Calculated properties

DFT (r2SCAN) run on Y3Ga12Al [P4/mmm] finished: energy width ΔE of the hyperbolic window = 0.00 eV, interband ε2 averaged over 800–2500 nm = 79
DFT (r2SCAN) run on MnFe2Pt5 [Cmmm] finished: average volume per atom = 14.5 Å3/atom
r2SCAN+rVV10 run on rhombohedral PaHSeCl [No. 160] finished: reflectance (λ = 450 nm) = 27 %, reflectance (λ = 550 nm) = 22 %, reflectance (λ = 633 nm) = 19 %, reflectance (λ = 650 nm) = 18 %
DFT (r2SCAN) run on hexagonal Zr3CrAl3Ge2 [No. 189] finished: average net Bader charge per Zr atom = 1.31 e, average net Bader charge per Cr atom = -1.51 e, average net Bader charge per Al atom = 0.71 e, average net Bader charge per Ge atom = -2.26 e
DFT (r2SCAN) run on cubic Sc3Mg5 [No. 229] finished: nearest-neighbour Mg–Mg distance = 3.11 angstrom, Sc–Mg nearest-neighbor distance = 3.11 angstrom
DFT (r2SCAN) run on monoclinic Zn8Ga2Al [No. 12] finished: Zn 3d orbital occupancy per atom = 10, occupied Zn 3d band center relative to the Fermi level = -7.91 eV, Ga 4s orbital occupancy per atom = 1.6, occupied Ga 4s band center relative to the Fermi level = -6.34 eV, Ga 4p orbital occupancy per atom = 3.0, occupied Ga 4p band center relative to the Fermi level = -3.71 eV
r2SCAN+rVV10 run on monoclinic Tl2NbBr2Cl4 [No. 12] finished: Nb–Cl nearest-neighbor distance = 2.37 angstrom, Nb–Br nearest-neighbor distance = 2.60 angstrom, Tl–Br nearest-neighbor distance = 3.39 angstrom
r2SCAN+rVV10 run on tetragonal Ba2Pt4BiSb3 [No. 115] finished: imaginary part of the interband dielectric function at 3 eV = 9.0, imaginary part of the interband dielectric function at 5 eV = 8.4
DFT (r2SCAN) run on hexagonal Hf3RhCu2Al3 [No. 189] finished: bare intraband plasma frequency ħω_p = 3.31 eV, lowest unscreened intraband plasma energy over electric-field directions = 2.75 eV, lowest plasmon energy = 15.93 eV, total solar absorptance of an opaque surface = 46 %, VLT (10 nm film) = 28 %, energy width ΔE of the hyperbolic window = 0.00 eV
r2SCAN+rVV10 run on SiTe2 [Ibam] finished: energy above hull (E_hull) = 32 meV per atom, cohesive energy = 3.33 eV/atom, D_calc = 4.54 g/cm3, ΔEf with SOC = -0.043 eV/atom [experiment: SiTe2 (CdI2 type, P-3m1): density = 4.39 g/cm³ (pycnometry)]
r2SCAN+rVV10 run on C4H14N2O6S2Zn [C2/c] finished: conduction-band density-of-states effective mass = 3.8 m0, effective conduction band density of states (300 K) = 1.9e+20 cm⁻³, ΔE to next CB = 0.00 eV, hole mass = 8.6 m0, m*_DOS,h = 11 m0, Nv at 300 K = 8.7e+20 cm⁻³
DFT (r2SCAN) run on hexagonal SrNiAl9 [No. 194] finished: imaginary part of the interband dielectric function at 3 eV = 17, imaginary part of the interband dielectric function at 5 eV = 4.2
DFT (r2SCAN) run on orthorhombic CeAl [No. 63] finished: avg. Bader vol. (Ce) = 24.8 Å3, avg. Bader vol. (Al) = 25.2 Å3
r2SCAN+rVV10 run on rhombohedral CrMo2Te4Se2 [No. 160] finished: plasma frequency = 1.41 eV, rms electron group velocity at EF = 2.77 ×10⁵ m/s, ρ0 × λ = 74.3 ×10⁻¹⁶ Ω m², minimum plasma energy ħω_p = 0.22 eV, maximum plasma frequency = 1.72 eV, ρλ product along the best axis = 50.0 ×10⁻¹⁶ Ω m²
DFT (r2SCAN) run on CdThF6 [Fm-3m] finished: calculated smallest direct band-gap energy Eg,dir = 6.95 eV, calculated SOC-corrected band gap = 6.02 eV
r2SCAN with spin–orbit coupling run on monoclinic SrHfGe2O7 [No. 5] finished: r2SCAN-calculated gap including spin-orbit effects = 4.54 eV